## Lu₅YO₉ (No. 157)
SevenNet-0 (machine-learned potential) results
formation energy: -3.6 eV/atom

## Pb₃CdSe₂Te₂ (No. 160)
PET-MAD-S 1.6 (machine-learned potential) results
formation energy: -0.6 eV/atom

## Ta2FeCoNi4 (Cmmm)
vdW-DF-cx results
remark: doubtful: it includes the strain energy of another functional's geometry
formation energy: -0.3 eV/atom

## Ba₈Ge₂AsP (No. 139)
r2SCAN results
formation energy: -0.8 eV/atom

## RhRuAl2 (Fm-3m)
r2SCAN results
formation energy: -1.0 eV/atom

## Sb2S5 (Fdd2)
HSE06 results
remark: doubtful: it includes the strain energy of another functional's geometry
formation energy: -0.1 eV/atom

## MgCd₂ZnTe₄ (No. 160)
PBEsol results
formation energy: -0.5 eV/atom

## WMoTaC3 (P-6)
BLYP results
remark: doubtful: it includes the strain energy of another functional's geometry
formation energy: -0.2 eV/atom

## TiRuW₂N₄ (No. 25)
LDA results
remark: doubtful: it includes the strain energy of another functional's geometry
formation energy: -1.0 eV/atom

## CuAg (No. 164)
PET-OMat-S (machine-learned potential) results
formation energy: 0.1 eV/atom

## TaVN₂ (No. 25)
MACE-MPA-0 (machine-learned potential) results
formation energy: -1.0 eV/atom

## CuScTe₂ (No. 122)
HSE06 results
formation energy: -0.8 eV/atom